First-principles data

With optB88-vdW, we obtain for TaMoN2 [P-6m2] an electronic density of states near the Fermi level (within about 0.2 eV) of 0.378 states/eV per atom. Calculations on a (10-10)-oriented slab of Ti2NiAl3 (about 9 Å thick (on the ordered crystal's own axes), with Pt for the outermost Al) with WC yield an electronic density of states near the Fermi level (within about 0.2 eV) of 0.971 states/eV per atom, a spin polarization around the Fermi energy of -10.48 % and a highest spin moment of any atom of 0.433 μ_B. With LDA, we obtain for Fe5Pt4Pd [P4/mmm] an electronic density of states near the Fermi level (within about 0.2 eV) of 0.703 states/eV per atom, a spin polarization around the Fermi energy of -47.14 % and a highest spin moment of any atom of 2.965 μ_B. With HISS, we obtain for the CaMnSb2(100) surface [P4/nmm] (4.3 Å film) (remark: not the ground state) an electronic density of states near the Fermi level (within about 0.2 eV) of 0.118 states/eV per atom and a highest spin moment of any atom of 4.473 μ_B.